NiCl2(10-14) plus one NiCl2 unit, reaction Ni* + 2 Cl* + HNMe2(g) → NiCl(NMe2)(g) + HCl(g) at the added Ni atom (originally bonded to 4 Cl), 1.44 nm² cell; HSE06-D3(BJ)//r²SCAN+rVV10 (remark: r2SCAN+rVV10 missed its lab check on which materials etch); net reaction energy per atom removed: 2.25 eV
otherwise H-terminated Si(001)-2×1, band of the Ge-Si stretch of SiH3 bonded to Ge (one mode per cell) at the reacting site after the step Si2H6(g) → SiH3* + SiH3* (at neighbouring atoms of two dimers in one row (bare Si and bare Ge)), 2.4 nm² cell; rev-vdW-DF2 (remark: the product may have lower forms; less sure, as it couples to atoms that were held); wave number (harmonic): 335 cm⁻¹
the reactant complex of the gas-phase abstraction Pt(CH3)2(cod) + O → Pt(CH2)(CH3)(cod) + OH, triplet; cod: 1,5-cyclooctadiene; PW6B95-D3(BJ)//ωB97X-D3(BJ) (remark: not checked against measurements); ΔH(298 K) relative to separated reactants: -76.0 kJ mol⁻¹
H_i near the SiO2/Si-strained Si0.75Ge0.25(110) interface, 9.5 Å into the Si0.75Ge0.25 from interface 2, bonded to 2 Si at charge +1, bonded to 1 Si at charge -1; TASK (remark: one site in one model; the same calculation in HSE06 missed its lab check); effective correlation energy U for defect charge q = 0: -0.40 eV